{"formula": "B4 Mn2 W1", "sg": "Immm", "xc": "DFT-r2SCAN", "G [GPa]": 210, "Young's modulus [GPa]": 502}
{"formula": "Dy1 Ga3", "sg": "R-3m", "xc": "DFT-r2SCAN", "G [GPa]": 50, "Young's modulus [GPa]": 123}
{"formula": "Hf2 Ir1 Mn1", "sg": "Fm-3m", "case": "(211) slab, without spin polarization", "xc": "DFT-r2SCAN", "work function φ [eV]": 3.61}
{"formula": "Ag1 B1 Hg2 S4", "sg": "Pmn21", "xc": "r²SCAN+rVV10", "G [GPa]": 20, "Young's modulus [GPa]": 56}
{"formula": "O7 Ru2 Tl2", "sg": "Fd-3m", "xc": "DFT-r2SCAN", "E_form [eV per atom]": -1.05}
{"formula": "Ni4 O9 V2", "sg": "P-3c1", "xc": "Boltzmann equation in r²SCAN+U", "remark": "without scattering by spins", "κ_L,max/κ_L,min at 300 K from the r²SCAN+U phonon BTE": 1.07, "lowest directional κ_L at 300 K (r2SCAN+U, phonon BTE) [W/(m K)]": 5.95, "orientation-averaged phonon thermal conductivity at T = 300 K from r²SCAN+U Boltzmann transport calculations [W/(m K)]": 6.22, "orientationally averaged lattice contribution to the thermal conductivity for a crystallite size of 20 nm at 300 K (DFT+U, r2SCAN functional) [W/(m K)]": 2.87}
{"formula": "Ba2 Rh2 Sn1", "sg": "C2/c", "case": "(110) slab", "xc": "r²SCAN+rVV10", "γ_surf [J m⁻²]": 0.82}
{"formula": "SrZn5", "sg": "P6/mmm", "case": "(30-31) surface", "xc": "DFT-r2SCAN", "work function φ [eV]": 3.44}
{"formula": "Cu4 Sr3 Zn4", "sg": "Immm", "case": "(310) slab", "xc": "DFT-r2SCAN", "work function φ [eV]": 2.67}
{"formula": "YCu2P2", "sg": "P-3m1", "case": "(0001) surface", "xc": "DFT-r2SCAN", "γ_surf [J m⁻²]": 0.74}
{"formula": "Au4 Ta1", "sg": "I4/m", "xc": "DFT-r2SCAN", "ratio of the second-largest to the largest principal plasma energy": 0.98, "planar-surface α_s [%]": 45, "light transmittance τ_v of a layer of thickness 200 nm under daylight illumination [%]": 0.00, "plasmonic quality factor −ε_1/ε_2 at 555 nm": 0.00, "optical reflectivity at a wavelength of 555 nm [%]": 47, "polarization contrast in reflectance at 555 nm [points]": 8}
{"formula": "Ta3N5", "sg": "Cmcm", "xc": "DFT-r2SCAN", "density [g/cm^3]": 9.95, "energy relative to the most stable decomposition products [meV atom⁻¹]": -114, "cohesive energy [eV per atom]": 7.25, "expt.": "density = 9.85 g/cm³"}